Q: What does r²SCAN give for the hafnium iron nitride Hf6Fe2N (P21/c, no. 14)?
A: The Fermi-level density of states g(EF) in the presence of SOC is 0.65 per eV per atom and the cohesion energy calculated with SO coupling is 6.02 eV/atom.

Task: estimate the r²SCAN result for TaMn8Ru3 (P3m1).
Answer: Fermi-level density of states g(EF) in the presence of SOC 0.69 per eV per atom and cohesion energy calculated with SO coupling 4.29 eV/atom

Task: estimate the r²SCAN result for Mo2PuSi2C (P4/mmm, no. 123).
Answer: Fermi-level density of states g(EF) in the presence of SOC 0.36 per eV per atom

Task: estimate the r²SCAN result for RuCuTeO6 (C2/c, no. 15).
Answer: Fermi-level density of states g(EF) in the presence of SOC 0.31 per eV per atom

Q: What does r2SCAN+rVV10 give for the potassium cerium thorium sulfide K3Ce2ThS6 (C2/m, no. 12)?
A: The Fermi-level density of states g(EF) in the presence of SOC is 0.55 per eV per atom.

Q: What does r²SCAN give for the thorium magnesium copper silicide ThMgCu2Si2 (P-3m1, no. 164)?
A: The Fermi-level density of states g(EF) in the presence of SOC is 0.19 per eV per atom.

Task: estimate the r²SCAN result for intermetallic Ba4Pd3Pt (Pmm2, no. 25).
Answer: Fermi-level density of states g(EF) in the presence of SOC 0.12 per eV per atom

Task: estimate the r²SCAN result for Th2Fe17 (R-3m).
Answer: Fermi-level density of states g(EF) in the presence of SOC 0.63 per eV per atom

Task: estimate the r²SCAN result for intermetallic Ca6IrAu2 (P21/c, no. 14).
Answer: Fermi-level density of states g(EF) in the presence of SOC 0.49 per eV per atom

Q: What does r2SCAN+rVV10 give for the cesium tin iodide CsSnI4 (Cmcm, no. 63)?
A: The Fermi-level density of states g(EF) in the presence of SOC is 0.25 per eV per atom.

Q: What does r²SCAN give for intermetallic Ti2Rh5Au (Pbam, no. 55)?
A: The Fermi-level density of states g(EF) in the presence of SOC is 0.65 per eV per atom.

Task: estimate the r²SCAN result for intermetallic La4CoAu3 (P4/mmm, no. 123).
Answer: Fermi-level density of states g(EF) in the presence of SOC 0.79 per eV per atom